Compound & Space group & Functional & Volume [Å³ per atom] \\
\hline
CaNi2P2 & P-3m1 & r²SCAN & 16.0 \\